First-principles data

Rb2AgNbO4 (#121) by TM -> formation energy from the elements -1.78 eV per atom
TaNiCu (P-6m2) by RPA@r²SCAN -> formation energy from the elements -0.09 eV per atom
Al3P2As (#21) by PET-OMAD-S (machine-learned potential) -> formation energy from the elements -0.52 eV per atom
Pb2CdSnTe4 (R-3m) by LDA (remark: doubtful: it includes the strain energy of another functional's geometry) -> formation energy from the elements -0.29 eV per atom
Mg2HfZn3 (#123) by HSE06 -> formation energy from the elements -0.11 eV per atom
VMoP2 (#25), (1,1) superlattice by HSE06 (remark: doubtful: it includes the strain energy of another functional's geometry) -> formation energy from the elements -0.85 eV per atom
Na2Mg2AsSb (P4mm) by PET-MAD-S 1.6 (machine-learned potential) -> formation energy from the elements -0.72 eV per atom
Ag2ZnTiS2Te2 (#42) by vdW-DF-cx (remark: doubtful: it includes the strain energy of another functional's geometry) -> formation energy from the elements -0.44 eV per atom
Pb2HgSnSe4 (#166) by AM05 (remark: doubtful: it includes the strain energy of another functional's geometry) -> formation energy from the elements -0.49 eV per atom
HfRu2Si2 (#139) by MACE-MPA-0 (machine-learned potential) -> formation energy from the elements -0.75 eV per atom
ZrNiSi (#74) by r2SCAN -> formation energy from the elements -0.74 eV per atom
ScLiSe2 (#160) by r2SCAN -> formation energy from the elements -1.79 eV per atom